Simulation summary

- pseudomorphic Al on monolayer MoS2: rev-vdW-DF2 (remark: the same calculation in r2SCAN+rVV10 missed its lab check on wetting) energy per atom to add ML 1, referenced to strain-free bulk metal (negative if wetting) 0.84 eV, formation energy per atom of monolayer 2 relative to the unstrained bulk metal 0.21 eV, formation energy per atom of monolayer 3 relative to the unstrained bulk metal 0.06 eV, change in surface free energy from the first ML at 0 K, with the metal chemical potential set to the bulk metal 1.54 J m⁻², per-atom atomization energy of the first adsorbed monolayer, to free atoms and the bare substrate 2.51 eV
- Co (cobalt) (space group Fm-3m, cubic), freestanding [111]-oriented nanowire, 0.56 nm in diameter,, 14 atoms per repeat, 300 K, current along the wire: PBEsol (remark: not checked against measurements; a lower magnetic state may have been missed; very sensitive to the Fermi level) ballistic conductance G with a rigid -0.2 eV shift of the Fermi level 2.22 G₀, ballistic conductance G with a rigid -0.1 eV shift of the Fermi level 1.03 G₀, ballistic conductance G with a rigid +0.1 eV shift of the Fermi level 3.32 G₀, ballistic conductance G with a rigid +0.2 eV shift of the Fermi level 3.88 G₀